First-principles data

At the MACE-MPA-0 (machine-learned potential) level, SrSnNb2O6 (space group P4/mmm) shows a formation energy of -2.46 eV atom⁻¹.